Calculated properties

Cu [Fm-3m], interstitial C paired with Ti substituting for Cu, 108-site supercell, 4.08 Å apart, sharing 1 host neighbour, C beside 6 Cu; r2SCAN; d_min(C-Cu): 1.89 Å